Simulation summary

Task: estimate the DFT-r2SCAN result for Au substituting for Hg in Mg3HgSe4 [Pmn21] (1 in 4).
Answer: net spin moment of the cell 1 μB and largest spin moment on one atom 0.268 μB

Q: What does DFT-PBEsol give for a neutral Ga vacancy (next to 3 As and 1 P) in Ga3Al4P6As [R3m] (56-atom cell) (remark: doubtful: the moment doesn't fit the electron count, so bands are partly filled on this k-mesh)?
A: The net spin moment of the cell is 0.778 μB and the largest spin moment on one atom is 0.223 μB.

Q: What does DFT-PBEsol give for the point defect As_Se (site 2 of 3) in trigonal Cs2La2SSe3 [P3m1] (8.33% As)?
A: The net spin moment of the cell is 1 μB and the largest spin moment on one atom is 0.497 μB.

Q: What does DFT-r2SCAN give for the point defect Gd_La in monoclinic K3LaF6 [C2/m] (1 in 4)?
A: The net spin moment of the cell is 7 μB and the largest spin moment on one atom is 6.905 μB.

Task: estimate the DFT (LDA) result for the point defect H_i^0 in hexagonal La3MnGaS7 [P63] (24-atom cell) (remark: not the ground state).
Answer: net spin moment of the cell 9 μB and largest spin moment on one atom 4.307 μB

Task: estimate the DFT (LDA) result for the point defect Vac_Ba^0 (9-fold site) in trigonal Ba3Mg2Cu2Sb4 [P-3m1] (44-atom cell) (remark: doubtful).
Answer: net spin moment of the cell 0.010 μB

Task: estimate the vdW-DF-cx result for the point defect Cu_Ni in tetragonal MnPd6Ni [P4/mmm] (1 in 4) (remark: doubtful).
Answer: net spin moment of the cell 22.92 μB

Q: What does DFT-PBEsol give for the point defect Vac_N^0 (site 7 of 8) in trigonal Sc4InGa3N8 [P3m1] (48-atom cell) (remark: doubtful: the moment doesn't fit the electron count, so bands are partly filled on this k-mesh)?
A: The net spin moment of the cell is 0.875 μB and the largest spin moment on one atom is 0.060 μB.

Task: estimate the PBEsol+D3(BJ) result for the point defect Sn_Bi in rhombohedral CsBiSe2 [R-3m] (1 in 7).
Answer: net spin moment of the cell 1 μB and largest spin moment on one atom 0.222 μB

Q: What does r2SCAN+D3(BJ) give for the point defect Vac_Li^0 in double perovskite LiLa2MoO6 (40-atom cell)?
A: The net spin moment of the cell is 3 μB and the largest spin moment on one atom is 0.528 μB.

Task: estimate the DFT-r2SCAN result for the point defect Vac_In^0 in trigonal YSc3In2N6 [P-3m1] (36-atom cell) (remark: doubtful: the moment doesn't fit the electron count, so bands are partly filled on this k-mesh).
Answer: net spin moment of the cell 1.938 μB and largest spin moment on one atom 0.401 μB

Task: estimate the DFT-HSE06 result for the point defect Vac_Co^0 in rhombohedral Ag3CuCo2Sn2 [R-3m] (32-atom cell) (remark: doubtful).
Answer: net spin moment of the cell 13.1 μB

Task: estimate the PBEsol+SOC result for the point defect Br_i^0 in hexagonal caesium magnesium bromide [P63/mmc] (30-atom cell).
Answer: net spin moment of the cell 0.993 μB, largest spin moment on one atom 0.311 μB and largest orbital moment on one atom, in size 0.007 μB

Task: estimate the optB88-vdW result for a neutral As vacancy in RaAs2O6 [P-31m] (27-atom cell).
Answer: net spin moment of the cell 5 μB and largest spin moment on one atom 0.581 μB

Q: What does DFT-r2SCAN give for the point defect Si_P in dittmarite-type KH2CoPO5 (1 in 4)?
A: The net spin moment of the cell is 13 μB and the largest spin moment on one atom is 2.793 μB.

Task: estimate the DFT (LDA) result for the point defect Vac_Mg^0 in tetragonal LiMgBN2 [I-4m2] (45-atom cell) (remark: doubtful).
Answer: net spin moment of the cell 0.282 μB and largest spin moment on one atom 0.026 μB